zinc-blende GaAs in F-43m, complex of Se on the As site and N on the As site, charge 0, spin 1/2, about Cs symmetry, nucleus: As with 4 Ga at 2.44 to 2.50 Å, 2.5 Å from the atom with the most spin, mean of 2 alike by DD-PBE0 on HSE06 geometries (remark: this charge is never the stable one; the cell is far too small for this state) -> eQV_zz/h at the ⁷⁵As nucleus 31.7 MHz, Voronoi spin population of the atom 0.028 electrons